Calculations on BBr3 adsorbate on the clean (111) surface of copper (coverage 1.14 per nm², intact) with vdW-DF2 (remark: at best metastable, as a reacted form is lower in r2SCAN+rVV10) yield a closest bonding distance of adsorbate B to surface Cu of 2.11 Å.